Simulation summary

Within DFT-PBE, PbSrRu$_2$O$_6$ (Fm$\bar{3}$m, No. 225) (pressure: 6 GPa) is found to have a calculated bandgap of 0.00 eV.
Within DFT (r2SCAN), SnGeSi$_4$ (Cm, No. 8) (uniaxial [100] strain of +2.4%) is found to have a distance from Si to its farthest first-shell neighbor of 2.630 Å and an average transverse strain of -0.417 %.
Within DFT-PBEsol, CuPF$_4$ (Cmmm, No. 65) (pressure: 8 GPa) is found to have a unit cell dimension b of 6.357 Å, a lattice parameter c of 3.368 Å, a crystal density of 4.081 g/cc, a mean nearest-neighbor separation of 1.912 Å and a ⟨d⟩ from the P site to its 6 NNs of 2.012 Å.
Within DFT (r2SCAN), LaNiGa$_2$ (Cmmm, No. 65) (pressure: 6 GPa) is found to have an atomic volume of 18.6 Å^3/atom.